Calculated properties

r2SCAN gives NiPY₂ [P2₁/m, No. 11] a plasma frequency of 0.92 eV, a rms Fermi velocity of 1.81 ×10⁵ m/s, a resistivity times mean free path of 124 ×10⁻¹⁶ Ω m², a lowest plasma frequency of 0.61 eV, a highest plasma frequency of 1.33 eV and a resistivity times mean free path along best axis of 69.8 ×10⁻¹⁶ Ω m². r²SCAN+rVV10 gives Ba₃Ni [Cmcm, No. 63] a plasma frequency of 1.66 eV, a rms Fermi velocity of 2.46 ×10⁵ m/s, a resistivity times mean free path of 46.3 ×10⁻¹⁶ Ω m², a lowest plasma frequency of 1.25 eV, a highest plasma frequency of 2.24 eV and a resistivity times mean free path along best axis of 25.4 ×10⁻¹⁶ Ω m². r2SCAN gives Ba₂Mg₃Sr₂ [R3̄m, No. 166] a plasma frequency of 1.68 eV, a rms Fermi velocity of 2.48 ×10⁵ m/s, a resistivity times mean free path of 47.0 ×10⁻¹⁶ Ω m², a lowest plasma frequency of 1.50 eV, a highest plasma frequency of 1.76 eV and a resistivity times mean free path along best axis of 43.1 ×10⁻¹⁶ Ω m². r2SCAN predicts that Ca₃Pt₆Si₂ [Im3̄m, No. 229] has a plasma frequency of 2.81 eV, a rms Fermi velocity of 4.38 ×10⁵ m/s and a resistivity times mean free path of 29.5 ×10⁻¹⁶ Ω m².